DFT results

compound & case & method & remark & quadrupole coupling C_Q of ¹⁷O [MHz] & field-gradient asymmetry η \\
\hline
amorphous multicomponent oxide with In, Ga and Zn cations in a mole ratio of 1:3:6 & O atom (bonded to 1 In, 1 Ga and 2 Zn; 3.47 Å from the defect) (the lower in coupling of 2 such) at an O vacancy with one H 3.6 Å away (charge -1; as H on metal; the missing O was bonded to 4 Zn; the metals nearest to the vacant site are Zn at 1.6 Å, In at 1.6 Å, Zn at 1.9 Å, Zn at 3.3 Å and Zn at 3.5 Å) & DFT-r2SCAN & such values missed their lab check; a learned potential made the glass; metals trap two of the electrons, and in HSE06 such forms are almost never as stable as charge +1; the sign means little, as η is near 1 & -2.93 & 0.95 \\